Formula & Case & Method & Remark & BE(Hf 4f7/2) relative to E$_{vac}$ of the surface prior to adsorption (single-line experimental calibration) [eV] \\
\hline
F-terminated amorphous HfO$_2$ (6.7 F nm⁻²) & surface Hf atom (bonded to 5 O and F, and to N of the adsorbate; 3.4 Å below the adsorbate-free surface's top heavy atom) beside intact adsorbed trisilylamine, areal coverage of 0.84 per square nanometer & HSE06 ΔSCF on r²SCAN+rVV10 geometries & its lab check passed, but had no case like this; one small patch, and a learned potential made the glass; the surface is metastable, as it has a lower form; its calibration, in a metal, may not carry over; less sure for a transition metal in a compound & 22.39 \\